First-principles data

the reaction cyclo[CCHCHCHCH]* → CHCHCHCHC* on Pt(111) / harmonic transition-state theory on r2SCAN+rVV10//rev-vdW-DF2 (remark: the same calculation in rev-vdW-DF2 missed its lab check on barriers) / log10 of the forward rate coefficient in s⁻¹ at 200 °C: -0.3 / log10 of the forward rate coefficient in s⁻¹ at 300 °C: 2.1 / log10 of the forward rate coefficient in s⁻¹ at 400 °C: 3.8 / log10(k_−1/s⁻¹), reverse step, T = 300 °C: -3.8
reaction H2* + Br* → HBr* + H* on Si/Ti-terminated C54-TiSi2(131) (axes a < b < c) / harmonic transition-state theory on RPBE//rev-vdW-DF2 (remark: DFT didn't follow the whole path) / log10(kf/s⁻¹) at 200 °C, per site at unit coverages: -4.7 / log10(kf/s⁻¹) at 300 °C, per site at unit coverages: -1.7 / log10(kf/s⁻¹) at 400 °C, per site at unit coverages: 0.4 / log10 of the reverse rate constant in s⁻¹ at 300 °C, per site at unit coverages: 12.0
dissociation of adsorbed CH2 into CH* and H* on Al-terminated NiAl(100) / harmonic transition-state theory on RPBE//rev-vdW-DF2 / log10 of the forward rate coefficient in s⁻¹ at 200 °C: -3.0 / log10 of the forward rate coefficient in s⁻¹ at 300 °C: -0.1 / log10 of the forward rate coefficient in s⁻¹ at 400 °C: 2.0 / log10 of the reverse rate constant in s⁻¹ at 300 °C, per site at unit coverages: -0.8
reaction Al(Cp)* → Al* + (Cp)* on Al-terminated Ni2Al3(10-11) / harmonic transition-state theory on optB88-vdW//rev-vdW-DF2 (remark: the same calculation in rev-vdW-DF2 missed its lab check on barriers) / log10 of the forward rate coefficient in s⁻¹ at 200 °C: 10.0 / log10 of the forward rate coefficient in s⁻¹ at 300 °C: 10.4 / log10 of the forward rate coefficient in s⁻¹ at 400 °C: 10.6 / log10 of the reverse rate constant in s⁻¹ at 300 °C, per site at unit coverages: 4.3 / base-10 logarithm of the reactive sticking coefficient at 300 °C: 0.0
the reaction COOH* → CO2* + H* on Rh(211) precovered with 5.6 CO per nm², 1.07 nm² cell / harmonic transition-state theory on optB88-vdW//rev-vdW-DF2 (remark: the same calculation in rev-vdW-DF2 missed its lab check on clean surfaces' barriers; the barrier may be too high, as the path starts above the reactants' lowest state) / log10 of the forward rate coefficient in s⁻¹ at 200 °C: 4.0 / log10 of the forward rate coefficient in s⁻¹ at 300 °C: 5.6 / log10 of the forward rate coefficient in s⁻¹ at 400 °C: 6.7 / log10 of the reverse rate constant in s⁻¹ at 300 °C, per site at unit coverages: 2.6
the reaction AlH2* → AlH* + H* on Al/Cu-terminated θ-CuAl2(101) / harmonic transition-state theory on rev-vdW-DF2 (remark: this method missed its lab check on barriers) / log10 of the forward rate coefficient in s⁻¹ at 200 °C: 10.1 / log10 of the forward rate coefficient in s⁻¹ at 300 °C: 10.7 / log10 of the forward rate coefficient in s⁻¹ at 400 °C: 11.1 / log10 of the reverse rate constant in s⁻¹ at 300 °C, per site at unit coverages: 9.5
reaction Si2Cl6* → 2 SiCl3* on Ni-terminated δ-Ni2Si(100) (axes b < a < c) precovered with 3.8 Cl per nm², surface cell area 1.05 nm² / harmonic transition-state theory on RPBE//rev-vdW-DF2 (remark: the layer rearranges into a higher form than its reference, and a lower one may exist; the barrier may be too high, as the path starts above the reactants' lowest state; the surface itself rearranges; only an estimate, as no saddle converged; may be too fast, as any rise to the separated fragments isn't counted; the reactant is unbound in this method, so this means little) / log10 of the forward rate coefficient in s⁻¹ at 200 °C: -1.2 / log10 of the forward rate coefficient in s⁻¹ at 300 °C: 1.1 / log10 of the forward rate coefficient in s⁻¹ at 400 °C: 2.7
elementary step cyclo[CCH(O)CH2CH2CCHCH2CH2]* → cyclo[CCCH2CH2CCH(O)CH2CH2]* + H* on the Ir(100) surface / harmonic transition-state theory on optB88-vdW//rev-vdW-DF2 (remark: the same calculation in rev-vdW-DF2 missed its lab check on barriers) / log10 of the forward rate coefficient in s⁻¹ at 200 °C: 10.7 / log10 of the forward rate coefficient in s⁻¹ at 300 °C: 11.2 / log10 of the forward rate coefficient in s⁻¹ at 400 °C: 11.5 / log10 of the reverse rate constant in s⁻¹ at 300 °C, per site at unit coverages: 6.6
reaction Mo(PhEt)2* → Mo(PhEt)* + PhEt* on Mo(110) precovered with 0.6 PhEt per nm², 1.75 nm² cell, PhEt: ethylbenzene / harmonic transition-state theory on RPBE//rev-vdW-DF2 (remark: the path may rise further; only an estimate, as no saddle converged; may be too fast, as any rise to the separated fragments isn't counted; the reactant is unbound in this method, so this means little) / log10 of the forward rate coefficient in s⁻¹ at 200 °C: 0.1 / log10 of the forward rate coefficient in s⁻¹ at 300 °C: 2.3 / log10 of the forward rate coefficient in s⁻¹ at 400 °C: 3.9
the reaction CF3C(O)CHC(CF2)OH* → CF2C(O)CHC(CF3)O* + H* on Al/Cu-terminated η2-CuAl(001) (axes b < c < a) / harmonic transition-state theory on r2SCAN+rVV10//rev-vdW-DF2 (remark: the same calculation in rev-vdW-DF2 missed its lab check on barriers; the surface itself rearranges) / log10 of the forward rate coefficient in s⁻¹ at 200 °C: 7.4 / log10 of the forward rate coefficient in s⁻¹ at 300 °C: 8.4 / log10 of the forward rate coefficient in s⁻¹ at 400 °C: 9.1 / log10 of the reverse rate constant in s⁻¹ at 300 °C, per site at unit coverages: -1.2
the reaction NiCp2* + O* → Ni(Cp)* + cyclo[CH(O)CHCHCHCH]* on Ni(111) / harmonic transition-state theory on r2SCAN+rVV10//rev-vdW-DF2 (remark: the same calculation in rev-vdW-DF2 missed its lab check on barriers; the program warned about an electronic state; the path may rise further; a lower path, on which other bonds change too, may exist; only an estimate, as no saddle converged) / log10(kf/s⁻¹) at 200 °C, per site at unit coverages: 9.2 / log10(kf/s⁻¹) at 300 °C, per site at unit coverages: 9.7 / log10(kf/s⁻¹) at 400 °C, per site at unit coverages: 10.1 / log10 of the reverse rate constant in s⁻¹ at 300 °C, per site at unit coverages: 4.9
C2H6* → C2H5* + H* on Al/Ru-terminated RuAl(110) / harmonic transition-state theory on RPBE//rev-vdW-DF2 (remark: the reactant is unbound in this method, so this means little) / log10 of the forward rate coefficient in s⁻¹ at 200 °C: 6.2 / log10 of the forward rate coefficient in s⁻¹ at 300 °C: 7.3 / log10 of the forward rate coefficient in s⁻¹ at 400 °C: 8.2